We ran rVV10 on tetragonal AgRuW2 (space group P4/mmm) (remark: doubtful: it includes the strain energy of another functional's geometry) and found that its E_form is 0.46 eV atom⁻¹.

When rhombohedral Ru3VNbGe2 (space group R3m) (1/1 SL) is calculated with vdW-DF2, the calculated energy band gap is 0.00 eV.

As measured, Mo3Si (Pm-3n) has a formation enthalpy of -125.2 kJ/mol (single crystal, 298 K). When A15 Mo3Si is calculated with PET-OMAD-S (machine-learned potential), the E_form is -0.37 eV atom⁻¹.

When tetragonal Pd2VTa5 (space group P-4m2) is calculated with PET-OMat-S (machine-learned potential), the mean atomic volume is 16.9 Å³/atom.

We ran AM05 on tetragonal InCuSeS (space group P-4) (2/2 SL) and found that its mean atomic volume is 23.0 Å³/atom.

We ran DFT (PBEsol) on LaPtCuZn2 (space group P4/nmm) and found that its E_form is -0.51 eV atom⁻¹.

When orthorhombic ordered Mg0.25Cd0.25Hg0.5Se (space group Pmm2) is calculated with GLLB-SC, the hole effective mass (harmonic mean over directions) is 0.186 m_e.

When hexagonal Ni4BC (space group P-6m2) (1/1 SL) is calculated with hybrid DFT (HSE06), the density of states within about 0.4 eV of the Fermi energy is 0.328 states/eV per atom.